[optB88-vdW//rev-vdW-DF2] surface decomposition of SiHI2* to SiHI* + I* on the Si termination of NiSi2(111) (remark: not checked against measurements): reaction energy at infinite separation of the adsorbed species = -0.03 eV
[rev-vdW-DF2//r²SCAN+rVV10] amorphous SiO2 with 4.1 OH per nm², reaction O-H* + MoOCl4 → O-MoOCl3* + HCl at a full inhibitor layer of bis(dimethylamino)dimethylsilane (bound by SiMe2(NMe2)2 + H* → SiC4H12N* + C2H7N; 2.1 per nm²), 1.45 nm² cell (remark: not checked against measurements; one patch of a glass that a learned potential made; the slab has a lower form): ΔE‡ relative to the separated reactants = 0.56 eV, TS energy on the inhibited surface relative to that on the uninhibited surface, each at its best site = 0.84 eV, reaction energy from the separated reactants to the adsorbed products = 0.41 eV, ΔEr for non-interacting reactants going to non-interacting products = 0.21 eV